crystal  space group  system  theory  remark  result
vapor-phase elimination of atomic Cl from ZnHCl to give ZnH  -  -  PBE0-D3(BJ)//ωB97X-D3(BJ)  not checked against measurements  bond dissociation energy at 0 K 4.55 eV
β-Si3N4(0001) with 6.0 surface NH2 and 6.0 surface NH species per square nanometre  -  reaction N-HfCl3* + NH3 → N-HfCl2(NH2)* + HCl (co-reactant's ligand exchange; following N-H* + HfCl4 → N-HfCl3* + HCl; the grafted Hf is bonded to one N and three NH2 of the surface), 1.50 nm² supercell  transition-state theory on RPBE//r2SCAN+rVV10  r2SCAN+rVV10 missed its lab check on barriers; the products lie above the transition state  log10 of the rate of crossing the barrier in s⁻¹ (from the gas at 1 Torr, per free site, 100 °C) -16.6; log10 of the rate of crossing the barrier in s⁻¹ (from the gas at 1 Torr, per free site, 200 °C) -12.6; log10 of the rate of crossing the barrier in s⁻¹ (from the gas at 1 Torr, per free site, 300 °C) -10.1; log10 of the rate of crossing the barrier in s⁻¹ (from the gas at 1 Torr, per free site, 400 °C) -8.2; log10 of the rate constant of crossing the barrier in s⁻¹ (from the adsorbed state, 100 °C) -8.8; log10 of the rate constant of crossing the barrier in s⁻¹ (from the adsorbed state, 200 °C) -4.5
tantalum (Ta)  Im-3m, cubic  interstitial helium at a coherent (112) twin boundary, after a lateral shift from the ideal structure  r2SCAN meta-GGA  not checked against measurements; may not be converged with the cell's size  segregation energy (on the lowest site in the fault, negative if bound) 0.056 eV
thermal ALD of NiSi on Ni/Si-terminated NiSi(111) from Ni(iPr-dad)2, then SiH3N(CH3)2  -  doses: 10 Pa for 2 s then 100 Pa for 10 s, with 5 s purges, iPr-dad: 1,4-diisopropyl-1,4-diazabutadiene  a mean-field microkinetic model on rev-vdW-DF2 (worse than guessing on published processes)  this model missed its lab check; growth from the precursor alone may be false; the model has no sink for the precursor's carbon, so any that stays limits growth; no growth of NiSi, with solid Si3N4 favoured; that may be false, as this functional puts deposition too far uphill  net Ni growth per cycle (100 °C) 0.00 atoms/nm²; net Si growth per cycle (100 °C) 0.00 atoms/nm²; net Ni growth per cycle (200 °C) 0.00 atoms/nm²; net Si growth per cycle (200 °C) 0.00 atoms/nm²; net Ni growth per cycle (300 °C) 0.00 atoms/nm²; net Si growth per cycle (300 °C) 0.00 atoms/nm²
amorphous Si44O66 (SiOₓ, x = 1.5)  -  reaction Si-Si + HF → Si-F + H-Si of one molecule with one Si-Si bond, for cleavage of one 2.42 Å bond chosen for its low TS energy, with attack on Si bound to 2 O and 2 Si, the leaving-group Si joined to 2 O and 2 Si at 101°, 105° and 125° to the cleaved bond  transition-state theory on r2SCAN+rVV10  not checked against measurements; the glass is a bond-switching model; other bonds change too; no tunnelling or back reaction  log10 of the prefactor in s⁻¹ (including the zero-point term, 900 °C) 12.6
gas-phase dissociative ionization e⁻ + InMeF2 → InMeF + F⁺ + 2 e⁻  -  -  ωB97M-V//ωB97X-D3(BJ)  not checked against measurements  thermochemical threshold energy at 0 K 22.22 eV
a-InGaZnO4 with OH coverage of 6.9 nm⁻²  -  Cl atom (bonded to Mo) of intact adsorbed MoO2Cl2, surface coverage 0.86 nm⁻²  r2SCAN ΔSCF on r2SCAN+rVV10 geometries  its lab check passed, but had no case like this; one small patch, and a learned potential made the glass; the surface is metastable, as it has a lower form; partly dissociated, with a bond stretched by over 18%; at best metastable, as a reacted form is lower; a bond of the surface opens  core-level Cl 2p3/2 binding energy (from the vacuum level of the adsorbate-free surface, calibrated to one measured line) 203.48 eV
O-site F in amorphous In-Ga mixed oxide ([In]:[Ga] = 1:2)  -  charge -1, as a fluoride ion, with two electrons trapped near it, with F bonded to In at 2.08 Å, Ga at 2.10 Å, In at 2.36 Å  r2SCAN meta-GGA  a learned potential made the glass  highest harmonic wavenumber of the defect's atoms, with the host held 469 cm-1; Bader charge of that F -0.79 e
In-Zn-O in the amorphous phase (In:Zn at. ratio 1:3)  -  O atom (bonded to 4 Zn; 3.57 Å from the defect) at an O vacancy (charge +2; the missing O was bonded to 4 Zn; nearest metals Zn at 2.4 Å, Zn at 2.5 Å, Zn at 2.6 Å, Zn at 2.6 Å and Zn at 3.3 Å)  LAK on r2SCAN geometries  such values missed their lab check; a learned potential made the glass; includes a lasting rearrangement of the glass  quadrupole coupling C_Q of ¹⁷O -1.79 MHz
pristine rhodium (111) substrate  -  surface Rh atom (bonded to 9 Rh, and to Hf of the adsorbate; level with the adsorbate-free surface's top heavy atom) beside the adsorbed product of the step Hf(NMe2)4 → Hf(NMe2)3* + NMe2*, surface coverage 1.01 nm⁻²  r2SCAN ΔSCF on r2SCAN+rVV10 geometries  its lab check passed, but had no case like this; the product may have lower forms  core-level Rh 3d5/2 binding energy (from the Fermi level, calibrated to one measured line) 306.95 eV; core-level Rh 3d5/2 binding-energy shift (relative to the substrate's own line) -0.27 eV; initial-state part of the Rh 3d5/2 shift (relative to the substrate's own line) -0.51 eV; final-state (screening) part of the Rh 3d5/2 shift (relative to the substrate's own line) 0.24 eV
clean Si(001)-(2×1)  -  reaction C2H4(g) → C2H4* (addition to dangling bonds; one C atom bonds to each site) at the two atoms of one dimer (bare Ge and bare Ge), 2.36 nm² supercell  r2SCAN+rVV10  -  length of the new C-Ge bond in the product (shorter of two) 2.02 Å; length of the new C-Ge bond in the product (longer of two) 2.03 Å
hafnium oxide (HfO2)  Pca21, orthorhombic  titanium substitutional on hafnium (Ti(Hf)), M_tot = 1 μ_B at q = +1, M_tot = 0 μ_B at q = 0  DD-r2SCAN  the same atoms are lower as another defect; from an extrapolated curve; such barriers missed their lab check, and real ones can be far lower  classical capture barrier from the configuration-coordinate curves (hole capture at charge 0) 0.02 eV; Marcus capture barrier (hole capture at charge 0) 0.03 eV